IrCp(CO)2 adsorbed on Al/Ir-terminated IrAl(110)
functional: detailed balance with unit sticking on r2SCAN+rVV10//rev-vdW-DF2
remark: the same calculation in rev-vdW-DF2 missed its lab check on binding energies
log10 k_des(200 °C) in s⁻¹: -15.7
log10 k_des(300 °C) in s⁻¹: -9.7
log10 k_des(400 °C) in s⁻¹: -5.5

Cl atom adsorbed on the Si-terminated NiSi2(111) surface
functional: detailed balance with unit sticking on RPBE//rev-vdW-DF2
remark: the same calculation in rev-vdW-DF2 missed its lab check on binding energies
log10 k_des(200 °C) in s⁻¹: -19.7
log10 k_des(300 °C) in s⁻¹: -13.8
log10 k_des(400 °C) in s⁻¹: -9.7

MoF4 adsorbed on Mo/Si-terminated tetragonal MoSi2(110)
functional: detailed balance with unit sticking on optB88-vdW//rev-vdW-DF2
remark: the same calculation in rev-vdW-DF2 missed its lab check on binding energies
log10 k_des(200 °C) in s⁻¹: -23.4
log10 k_des(300 °C) in s⁻¹: -16.0
log10 k_des(400 °C) in s⁻¹: -10.9

BH2N(CH3)2 adsorbed on the Mo(110) surface
functional: detailed balance with unit sticking on r2SCAN+rVV10//rev-vdW-DF2
remark: the same calculation in rev-vdW-DF2 missed its lab check on binding energies
log10 k_des(200 °C) in s⁻¹: -11.3
log10 k_des(300 °C) in s⁻¹: -6.2
log10 k_des(400 °C) in s⁻¹: -2.6